Calculated properties

DFT (PBEsol) predicts that Pd2NiTe6 (C2/m) has a density of states within about 0.2 eV of the Fermi energy of 0.519 states/eV per atom.